Task: estimate the PBEsol+U result for LaScVAsO8 (I-4m2).
Answer: E_mix (ref. Sc₂VAsO₈ and La₂VAsO₈, both I-4m2) 48.24 meV atom⁻¹